Computed values

With r2SCAN ΔSCF on r2SCAN+rVV10 geometries, we obtain for a surface Ru atom (bonded to H, 6 Al and 4 Ru, and to 2 C of the adsorbate; 0.2 Å above the adsorbate-free surface's top heavy atom) beside intact adsorbed acetylacetone (enol) on bare, unpassivated (110) RuAl (coverage 1.00 per nm²) (remark: its lab check passed, but had no case like this) a ruthenium 3d5/2 core-electron binding energy shift (ΔCEBE) from the same level in the substrate of 0.25 eV, a Ru 3d5/2 initial-state shift vs. the substrate line of 0.27 eV and a final-state contribution to the Ru 3d5/2 core-level shift relative to the substrate peak of -0.02 eV.